Within r²SCAN, LaSr$_{2}$NbO$_{6}$ in P4/mmm is found to have a D$_{calc}$ of 5.175 g/cm3, a ⟨d$_{NN}$⟩ of 2.255 angstrom, a unit cell dimension a of 4.327 angstrom, a c of 8.620 angstrom and a ⟨d⟩ from the Sr site to its 12 NNs of 3.060 angstrom.
AuAg$_{2}$Bi$_{2}$ in Cmce (+1.2% biaxial strain parallel to (100)) was studied in PET-OMAD-S (machine-learned potential), where its cell volume per atom equals 22.6 Å³/atom.